Simulation summary

| Crystal | Space group | System | Theory | Remark | Surface energy γ [J m-2] |
|---|---|---|---|---|---|
| Ge2SeTe | Cm | (010) surface, 8.1 Å film | PET-MAD-S 1.6 (machine-learned potential) | - | 0.29 |
| ZnSb₂ | P4₃2₁2, no. 96 | (100)-oriented surface, d_slab = 8.9 Å | DFT-PBEsol | - | 0.48 |
| Rh₃MgCa₂ | P6₃/mmc, no. 194 | (10-10)-oriented surface, d_slab = 9.5 Å | DFT-r2SCAN | - | 1.26 |
| Ru₂Y₄Mg₃ | P2/m, no. 10 | (110)-oriented surface, d_slab = 10.2 Å | DFT-r2SCAN | - | 1.24 |
| Sn₃Sc₄Y₂O₂ | I4/mmm, no. 139 | (101)-oriented surface, d_slab = 8.5 Å | DFT-HSE06 | doubtful: it includes the strain energy of another functional's geometry | 1.15 |
| NiNbGe | I4/mmm, no. 139 | (001)-oriented surface, d_slab = 12.9 Å | DFT-r2SCAN | - | 2.02 |
| PdLa₃ | Cmcm, no. 63 | (110)-oriented surface, d_slab = 11.0 Å | DFT-r2SCAN | - | 0.93 |
| Zn₃Au₂PdZr₃ | P-62m, no. 189 | (10-10)-oriented surface, d_slab = 12.9 Å | DFT-r2SCAN | doubtful: it includes the strain energy of another functional's geometry | 1.88 |
| Ge₅Si₄C | R3m, no. 160 | (11-20)-oriented surface, d_slab = 5.7 Å | PET-OMat-S (machine-learned potential) | - | 0.69 |
| RuCo4Ni | Amm2 | (110) surface, 5.3 Å film | DFT-PBEsol | - | 3.08 |
| Ag₂SiS₃ | Cmc2₁, no. 36 | (100)-oriented surface, d_slab = 5.7 Å | PET-OMat-S (machine-learned potential) | - | 0.09 |
| Ti₅As₂S | Pbam, no. 55 | (100)-oriented surface, d_slab = 10.2 Å | DFT-r2SCAN | - | 1.95 |